Formula	Case	Method	Remark	N–Zr bond density at the electrode/oxide interface [per nm²]	Average N-Zr bond length at the electrode/oxide interface, from electrode to oxide [Å]	Ti–O bond density at the electrode/oxide interface [per nm²]	Average Ti-O bond length at the electrode/oxide interface, from electrode to oxide [Å]
a-ZrO2 sandwiched between two TiN(001) electrodes	interface (2)	r2SCAN	one small model of the interface	6.0	2.37	11.2	2.11